DFT results

According to DFT (r2SCAN), orthorhombic MgSc$_{2}$In in Cmcm has a mean atomic volume of 22 A^3/atom.
At the DFT (PBEsol) level, Rb2InBiI6 in R-3, No. 148 (-2.4% biaxial strain in the (11-20) plane) shows a mean atomic volume of 45 A^3/atom.
According to PET-OMat-S (machine-learned potential), 4H-Ge in P6$_{3}$/mmc (uniaxial strain ε = -2.4% along [11$\bar{2}$0]) has an E$_{strain}$ of 4.926 meV atom⁻¹ and a σ (uniaxial, tension positive) of -2.752 GPa.
According to DFT (r2SCAN), ZrV5 in Cmmm has a mean atomic volume of 15 A^3/atom.
At the DFT (LDA) level, Cd2SnSiP4 in I-4 (-2.4% biaxial strain in the (110) plane) shows a computed bandgap of 1.1 eV.
According to PET-OMat-S (machine-learned potential), orthorhombic K$_{2}$NaI$_{3}$ in Immm has a mean atomic volume of 43 A^3/atom.
According to DFT (r2SCAN), LuNi4Au in F-43m has a ΔH$_{f}$ of -0.4 eV per atom.
At the r²SCAN+rVV10 level, CuGeF6 in P-1 (remark: doubtful) shows an electron effective mass of 4.67 m0.